Calculated properties

| formula | symmetry | system | functional | remark | surface energy [J/m2] |
|---|---|---|---|---|---|
| Ir<sub>6</sub>NiGa<sub>5</sub> | No. 71 | (001) surface, 6.4 Å slab | PET-OMat-S (machine-learned potential) | - | 1.34 |
| BeZn<sub>4</sub>S<sub>3</sub>Te<sub>2</sub> | No. 160 | (11-20) surface, 7.9 Å slab | HSE12s | doubtful: it includes the strain energy of another functional's geometry | 0.11 |
| LuSeO<sub>3</sub>Cl | No. 62 | (010) surface, 3.4 Å slab | r2SCAN | - | 0.53 |
| ZrTa<sub>2</sub>WC<sub>4</sub> | No. 160 | (11-20) surface, 6.3 Å slab | optB88-vdW | doubtful: it includes the strain energy of another functional's geometry | 3.27 |
| La<sub>6</sub>IrSn<sub>2</sub> | No. 189 | (10-10) surface, 7.3 Å slab | r2SCAN | - | 0.87 |
| Ni<sub>3</sub>GeSe<sub>4</sub> | No. 121 | (100) surface, 13.4 Å slab | HISS | doubtful: it includes the strain energy of another functional's geometry | 0.51 |
| Hf<sub>4</sub>NiSi | No. 124 | (101) surface, 8.0 Å slab | HSE06 | doubtful: it includes the strain energy of another functional's geometry | 2.07 |
| ZrRuIn | Cmcm | (010) surface, 11.8 Å film | r2SCAN+SOC | doubtful: it includes the strain energy of another functional's geometry | 0.91 |
| TiTa<sub>2</sub>W<sub>2</sub>Mo<sub>4</sub> | No. 12 | (100) surface, 12.8 Å slab | PET-MAD-S 1.6 (machine-learned potential) | - | 3.35 |
| MgPd<sub>5</sub>Al<sub>4</sub> | No. 123 | (110) surface, 6.4 Å slab | r2SCAN | - | 1.33 |
| Ga3AlP3Sb | R3m | (11-20) surface, 6.0 Å film | mBEEF | doubtful: it includes the strain energy of another functional's geometry | 0.73 |
| UN<sub>2</sub> | No. 225 | (111) surface, 9.0 Å slab | HSE06 | - | 1.09 |
| Ag<sub>3</sub>Sn<sub>4</sub> | No. 12 | (001) surface, 16.6 Å slab | HSE06 | doubtful: it includes the strain energy of another functional's geometry | 0.59 |
| Y5SiSe5 | C2/m | (100) surface, 18.2 Å film | r2SCAN | - | 1.26 |
| PbSe2 | I4/mcm | (100) surface, 9.6 Å film | r2SCAN | - | 0.38 |
| BaAu<sub>2</sub>Si | No. 141 | (110) surface, 9.4 Å slab | r2SCAN | - | 0.49 |
| Zr<sub>3</sub>CoBi | No. 11 | (100) surface, 13.5 Å slab | MACE-MPA-0 (machine-learned potential) | - | 0.88 |
| Au2InSn | Pmmn | (100) surface, 6.4 Å film | r2SCAN | - | 0.78 |
| Zr<sub>5</sub>NbC<sub>5</sub> | No. 12 | (100) surface, 4.9 Å slab | r2SCAN | - | 3.74 |
| TlMnCl<sub>3</sub> | No. 62 | (001) surface, 14.4 Å slab | r2SCAN+rVV10 | - | 0.27 |
| HfNbMn<sub>2</sub> | No. 123 | (110) surface, 4.3 Å slab | r2SCAN | doubtful | 1.86 |
| SrCoSi | P4/nmm | (100) surface, 3.9 Å film | r2SCAN | - | 1.17 |
| V<sub>5</sub>GaGe<sub>2</sub> | No. 140 | (101) surface, 8.5 Å slab | r2SCAN | - | 2.08 |
| CaHgBr2 | R-3m | (11-20) surface, 8.3 Å film | HSE06 | - | 0.17 |
| YGa<sub>3</sub>Al<sub>2</sub> | No. 164 | (10-10) surface, 7.8 Å slab | HSE06 | doubtful: it includes the strain energy of another functional's geometry | 0.96 |
| Sc<sub>3</sub>RhCo<sub>2</sub>Ge<sub>3</sub> | No. 38 | (010) surface, 11.0 Å slab | HISS | doubtful: it includes the strain energy of another functional's geometry | 2.26 |
| Hf2Zr3C2N3 | I4/mmm | (001) surface, 11.4 Å film | PET-OMat-S (machine-learned potential) | - | 0.95 |
| SrSnS<sub>2</sub> | No. 8 | (010) surface, 5.9 Å slab | HSE06 | - | 0.18 |
| CdZn4Se4Te | I-4m2 | (100) surface, 8.2 Å film | mBEEF | doubtful: it includes the strain energy of another functional's geometry | 0.30 |
| KNa<sub>2</sub>CrO<sub>4</sub> | No. 121 | (100) surface, 5.7 Å slab | HSE06 | doubtful: it includes the strain energy of another functional's geometry | 0.41 |
| Sc<sub>3</sub>RhAu<sub>2</sub> | No. 123 | (110) surface, 9.3 Å slab | HSE06 | doubtful: it includes the strain energy of another functional's geometry | 1.29 |
| BaFeP | No. 129 | (100) surface, 17.1 Å slab | PET-OMat-S (machine-learned potential) | - | 0.69 |